First-principles data

compound, case, method, remark, ⁷¹Ga QCC (C_Q) [MHz], electric field gradient asymmetry parameter
low-density a-InGaZnO4 model with ρ = 4.75 g·cm⁻³, "Ga atom (bonded to 4 O; 3.37 Å from the defect) at interstitial H (charge -1; as H on metal; nearest metals In at 1.9 Å, Zn at 1.9 Å, In at 2.3 Å, Ga at 3.1 Å and In at 3.3 Å)", DFT (r2SCAN), such values missed their lab check; a learned potential made the glass; usually not the lowest form at this charge; includes a lasting rearrangement of the glass, 18.8, 0.84